Simulation summary

- HfZrSi$_4$ in P$\bar{1}$, No. 2: r²SCAN average nearest-neighbor distance around Zr (CN = 10) 2.799 Å